{"formula": "BaMgAsF", "sg": "P4/nmm", "case": "at 600 K", "xc": "r2SCAN", "phononic part of the thermal conductivity for heat flow along the crystallographic a axis [W/(m K)]": 3.1, "lattice thermal conductivity along the b axis [W/(m K)]": 3.1, "LTC along the c-axis [W/(m K)]": 1.3}
{"formula": "Fe2TeO6", "sg": "P42/mnm", "case": "Te 3d5/2 XPS peak", "xc": "r2SCAN+U", "BE relative to the VBM [eV]": 574.24}
{"formula": "Sc2PtAuGe2", "sg": "P3m1", "xc": "r2SCAN", "relative increase in electrical resistivity with temperature at 300 K [% per K]": 0.36, "resistivity ρ at T = 77 K [micro-ohm cm]": 4.4, "resistivity of a 8 nm nanowire along the most favorable of the three axes at 300 K [micro-ohm cm]": 43, "current-weighted carrier mean free path ℓ (300 K) [nm]": 9.2, "Drude relaxation time at 300 K [fs]": 13, "Wiedemann–Franz estimate of κe at T = 300 K [W/(m K)]": 29}
{"formula": "LiC5H3O4N2·H2O", "sg": "P1", "xc": "r2SCAN", "remark": "signs depend on the cell's orientation", "d22 coefficient for second-harmonic generation [pm/V]": -1.08, "d13 coefficient for second-harmonic generation [pm/V]": -0.86, "d31 coefficient for second-harmonic generation [pm/V]": 0.71, "d23 coefficient for second-harmonic generation [pm/V]": -0.69, "d11 coefficient for second-harmonic generation [pm/V]": -0.54, "d33 coefficient for second-harmonic generation [pm/V]": 0.52}